Simulation summary

- Rb2NbPAs (Immm): SevenNet-0 (machine-learned potential) lowest zone-center optical phonon frequency (negative if imaginary) 12.95 1/cm
- BaZrFe$_4$P$_4$ (C2/m, no. 12), biaxial ε$_∥$ = +0.8%, (100) plane: GGA-PBE maximum first-shell Zr–neighbour separation r$_{max}$ 3.119 Å, out-of-plane strain normal to (100) -1.234 %
- HfSi$_2$Ge$_3$ (Cm, no. 8): GGA-PBE volume per atom 21.0 Å³/atom
- MgZnSe$_2$ (P3m1, no. 156), biaxially strained by +1.6% in the (0001) plane, cell otherwise fixed: GGA-PBEsol total (electronic + ionic) dielectric constant 9.2
- TaVO$_5$ (Pm, no. 6): GGA-PBEsol mass density 6.013 g/cm3, mean nearest-neighbour distance 1.817 Å, cell parameter a 3.786 Å, lattice parameter b 3.631 Å, unit-cell parameter c 6.405 Å, lattice angle β of the conventional cell 102.0 deg
- Ag2ThN2 (P-3), at 6 GPa: r²SCAN electron band mass 0.51 m_e
- Hf$_2$Zr$_3$Ti$_2$N$_7$ (C2/m, no. 12): GGA-PBEsol shortest Zr nearest-neighbour distance 2.242 Å, maximum first-shell Zr–neighbour separation r$_{max}$ 2.300 Å
- Ta2O5 (Pmmn), -1.5% uniaxial strain along [001]: GGA-PBE electron band mass 0.42 m_e